Simulation summary

Crystal & System & Theory & q$_{Hirshfeld}$(Be) [e] & Hirshfeld charge of the hydroxo ligand [e] \\
\hline
gaseous Be(OH)⁻ & singlet, anion of: hydroxoberyllium & ωB97X-D3(BJ) & -0.61 & -0.39 \\